First-principles data

Task: estimate the LDA result for LiSn(110) surface (space group P2/m) (10.8 Å thick) (remark: doubtful).
Answer: density of states within about 0.2 eV of the Fermi level 0.342 states/eV per atom

Q: What does PBE give for AgCuAl2(100) surface (space group Imm2) (5.8 Å thick)?
A: The density of states within about 0.2 eV of the Fermi level is 0.305 states/eV per atom.

Q: What does AM05 give for TaTiB2 (space group R-3m)?
A: The density of states within about 0.2 eV of the Fermi level is 0.370 states/eV per atom and the mean Fermi velocity is 6.486 10⁵ m/s.

Q: What does PBE give for BeTiB (space group P-6m2)?
A: The density of states within about 0.2 eV of the Fermi level is 0.400 states/eV per atom and the mean Fermi velocity is 4.793 10⁵ m/s.

Task: estimate the LDA result for FeTi2S4(001) surface (space group C2/m) (10.0 Å thick) (remark: doubtful).
Answer: density of states within about 0.2 eV of the Fermi level 0.524 states/eV per atom

Task: estimate the PBE result for B2 rhodium aluminide(110) surface (12.7 Å thick).
Answer: density of states within about 0.2 eV of the Fermi level 0.331 states/eV per atom

Task: estimate the r2SCAN result for the (001) surface of W2MoSi6 (space group C2/m) (13.4 Å film).
Answer: density of states within about 0.2 eV of the Fermi level 0.345 states/eV per atom

Q: What does r2SCAN give for beta-diplatinum silicide(10-10) surface (5.6 Å thick)?
A: The density of states within about 0.2 eV of the Fermi level is 0.377 states/eV per atom.

Task: estimate the revPBE result for the (010) surface of Rh2Sn (space group Pnma) (8.4 Å film).
Answer: density of states within about 0.2 eV of the Fermi level 0.877 states/eV per atom

Task: estimate the PBE result for InAl4 (space group I4/mmm).
Answer: density of states within about 0.2 eV of the Fermi level 0.436 states/eV per atom

Q: What does PBE give for a film with its surfaces parallel to the (111) planes of copper (roughly 8 angstroms thick)?
A: The density of states within about 0.2 eV of the Fermi level is 0.342 states/eV per atom.

Task: estimate the PBE result for a film with its surfaces parallel to the (010) planes of ZrNi (thickness of about 10 Å, with substitution of the outermost Zr by Ti).
Answer: density of states within about 0.2 eV of the Fermi level 1.238 states/eV per atom

Task: estimate the PBEsol result for the (100) surface of Fe2CoNi (space group I-4m2) (3.5 Å film).
Answer: density of states within about 0.2 eV of the Fermi level 1.105 states/eV per atom, spin polarisation near the Fermi level -69.37 % and largest spin moment on one atom 2.840 μB

Q: What does LDA give for FeNiB2(010) surface (space group Pmn21) (10.4 Å thick) (remark: doubtful)?
A: The density of states within about 0.2 eV of the Fermi level is 0.765 states/eV per atom.

Task: estimate the r2SCAN result for the (11-20) facet of gray antimony (Sb) (8.7 Å thick) (remark: doubtful).
Answer: density of states within about 0.2 eV of the Fermi level 0.148 states/eV per atom

Task: estimate the WC result for ZnAg3(0001) surface (space group P63/mmc) (4.6 Å thick) (remark: doubtful).
Answer: density of states within about 0.2 eV of the Fermi level 0.406 states/eV per atom